Formula  Symmetry  Case  Theory  Remark  Result
indium gallium antimonide InGa2Sb3  I-4m2  at 2 GPa  r2SCAN  -  calculated electronic band gap 0.35 eV
SbSO  I4/mmm  +2% uniaxial strain along [110]  HSE06  doubtful  calculated lowest direct bandgap 1.191 eV
actinium thallium telluride AcTlTe2  R-3m  -  HSE06  -  V/N 40.7 Å^3/atom
La2FeAlO6  I4/m  -1.5% biaxial strain in the (001) plane  PBEsol  not the ground state  maximum local spin moment 3.857 Bohr magnetons; average in-plane stress (σ_xx + σ_yy)/2 (tensile > 0) -5.012 GPa
Be2CdHgTe4  I-4  -  PET-OMat-S+D3(BJ) (machine-learned potential)  -  V/N 27.4 Å^3/atom
Sc2O2S  P-3m1  -  PBEsol0  -  calculated electronic band gap 3.88 eV
Ti2CGe MAX phase  P63/mmc  under biaxial strain of +1% in the (10-10) plane  HSE06  -  density of states within about 0.2 eV of the Fermi energy 0.296 states/eV per atom; strain energy E_s 3.203 meV/atom; average in-plane stress (σ_xx + σ_yy)/2 (tensile > 0) 3.843 GPa
TiMo3CN3  Pm-3m  -  HSEsol  -  density of states within about 0.2 eV of the Fermi energy 0.446 states/eV per atom
Fe3PbSi2  P-6m2  -  RPA@PBEsol  doubtful: it includes the strain energy of another functional's geometry  ΔE_f 0.14 eV atom⁻¹
zinc niobium fluoride ZnNbF6  P312  -  PET-OMAD-S (machine-learned potential)  -  lowest optical-branch frequency at the BZ center (negative for an imaginary mode) 102.5 cm-1
SrCdICl3  R3m  -  LDA  -  reciprocal of the direction-averaged inverse hole effective mass 0.847 m0
Mn3Mg3Se4Te2  P3m1  under biaxial strain of +1% in the (0001) plane  HSE06  not the ground state; without LO-TO splitting  highest phonon wavenumber at q = 0 (without LO–TO splitting) 305 cm-1
LiSr2AgO4  P4/mmm  +1.5% uniaxial strain along [001]  PBEsol  without LO-TO splitting  highest phonon wavenumber at q = 0 (without LO–TO splitting) 585 cm-1
calcium bismuth nitride CaBiN  Pmmn  -  PBEsol  -  ΔE_f -0.54 eV atom⁻¹
titanium iron cobalt silicide TiFeCoSi  F-43m  +1.5% biaxial (001) strain at constant perpendicular cell length  vdW-DF  -  density of states within about 0.2 eV of the Fermi energy 0.499 states/eV per atom; average Fermi velocity 2.184 10⁵ m/s; spin polarization near the Fermi level 99.19 %; maximum local spin moment 0.615 Bohr magnetons
AlIn2PSb2  Imm2  -  r2SCAN  -  V/N 29.7 Å^3/atom
Al4InAs4Sb  Imm2  -  LDA  -  calculated electronic band gap 0.84 eV
K2NaBi intermetallic  P63/mmc  -  MACE-MPA-0 (machine-learned potential)  -  ΔE_f -0.40 eV atom⁻¹
CdPbBr6  R-3  -  SevenNet-l3i5 (machine-learned potential)  -  bulk modulus B_0 12 GPa
titanium(III) nitride (TiN)  R3m  -  HSEsol  -  density of states within about 0.2 eV of the Fermi energy 0.105 states/eV per atom
CsIF6  R-3  +2% biaxial strain in the (10-10) plane  PBEsol  without LO-TO splitting  highest phonon wavenumber at q = 0 (without LO–TO splitting) 555 cm-1
Ti3ZnCo2  P4/mmm  -  r2SCAN  without LO-TO splitting  highest phonon wavenumber at q = 0 (without LO–TO splitting) 313 cm-1
sodium palladium sulfide Na2PdS2  Immm  -  PBEsol  -  lowest optical-branch frequency at the BZ center (negative for an imaginary mode) 99.21 cm-1
PtNiAl2  Fm-3m  -  HSE06  doubtful: it includes the strain energy of another functional's geometry  ΔE_f -0.94 eV atom⁻¹